First-principles data

Within DFT-PBEsol, hexagonal NaMgPt$_4$ (P$\bar{6}$) is found to have a DOS near E$_F$ (about ±0.2 eV) of 0.503 states/eV per atom.

Within PBE+D3, tetragonal ordered Sn$_{0.5}$Ge$_{0.25}$Si$_{0.25}$ (P$\bar{4}$m2) (biaxially strained by -1% in the (001) plane) is found to have an energy difference ΔE with respect to the unstrained lattice of 1.570 meV atom⁻¹ and a mean biaxial stress (tension positive) of -0.903 GPa.

Within DFT-PBEsol, tetragonal ScAlAs$_2$ (P4/mmm) is found to have a C33 of 168.1 GPa, a C44 of 26.10 GPa, a ν$_{VRH}$ of 0.283, a longitudinal wave speed c$_L$ in a polycrystal of 5.538 km/s, a transverse acoustic velocity v$_T$ in polycrystalline form of 3.045 km/s and a Debye temperature (elastic) of 376.7 K.

Within r2SCAN+D4, orthorhombic AlB$_7$N$_8$ (Pmm2) is found to have a computed band gap E$_g$ of 3.20 eV.

Within DFT-r2SCAN, rhombohedral MgRuP$_2$ (R3m) is found to have a DOS near E$_F$ (about ±0.2 eV) of 0.842 states/eV per atom and a mean carrier speed at the Fermi energy of 3.437 10⁵ m/s.

Within HSE06@PBE, trigonal Te (P3121) is found to have a computed direct band gap of 0.569 eV. Experiment gives it a band gap of 0.33 eV (298 K).

CaHgPbSe3 (P-6) was studied in TASK, where its hole conductivity effective mass (directional harmonic mean) equals 0.524 m_0.

rhombohedral ordered RuGe$_{0.75}$Si$_{0.25}$ (R3) (biaxially strained by +2% in the (11$\bar{2}$0) plane) was studied in DFT-PBE, where its lattice parameter c equals 8.499 Å, its crystal density equals 9.208 g/cm3, its average nearest-neighbor distance equals 2.456 Å, its minimum first-shell coordination distance d$_{min}$ of Ge equals 2.454 Å, its first-shell Ge bond distance (max.) equals 3.090 Å and its out-of-plane strain normal to (11$\bar{2}$0) equals -1.355 %.

An ultrathin sheet of ordered GaSe$_{0.5}$S$_{0.5}$ was studied in DFT (LDA) (remark: doubtful), where its VBM depth below vacuum equals 6.21 eV.

Within rSCAN, orthorhombic W$_4$Mo$_3$ (Fmm2) (under uniaxial strain of +1% in the [010] direction) is found to have a DOS near E$_F$ (about ±0.2 eV) of 0.469 states/eV per atom, an energy difference ΔE with respect to the unstrained lattice of 1.887 meV atom⁻¹ and an applied uniaxial stress (σ > 0 for tension) of 3.917 GPa.

alpha-VSO$_5$ (opposite spins on successive (100) layers) was studied in PBE+U, where its magnetization M equals 0.00 μB per atom.

orthorhombic MgCuH$_3$F (Amm2) was studied in DFT-PBEsol, where its incompressibility equals 39 GPa.

orthorhombic Ni$_2$P (dinickel phosphide) (Pnma) was studied in PET-OMat-S (machine-learned potential), where its ΔH$_f$ equals -0.50 eV/atom. Experimentally, Ni2P (P-62m) has a formation enthalpy of -44 kcal/mol (298 K).

tetragonal Fe$_2$Co$_5$Ni (P4/mmm) (under uniaxial strain of +1% in the [001] direction) was studied in DFT-PBEsol, where its mean atomic volume equals 10.6 Å3/atom.

Within DFT-PBEsol, monoclinic ZrRuGe$_2$Si$_2$ (C2) is found to have a mean Ru-site bond distance (CN = 10) of 2.729 Å.

monoclinic SrPSe$_3$ (P2$_1$/c) (biaxially strained by -0.75% in the (001) plane) was studied in DFT-PBE, where its computed direct band gap equals 2.141 eV.